perovskite CdVO3 [Pnma] | r²SCAN+U | site magnetic moment (max.): 0.79 μ_B | volume magnetization μ_0M: 0.00 T | energy change from FM to the most stable non-FM ordering: -19 meV per magnetic atom
Co4NiRu [P-6, hexagonal] | r2SCAN | calculated energy band gap: 0.00 eV
Li3Fe2PdF12 [P21/c, monoclinic] | a study of an altermagnet's splitting in HSE06 (with r²SCAN+U's k-mesh correction) (remark: from a coarse k-mesh) | average altermagnetic spin splitting (HSE06): 0.020 eV
Cs4Au2O [Pmma, orthorhombic] | HSE06 | calculated minimum direct band gap: 1.66 eV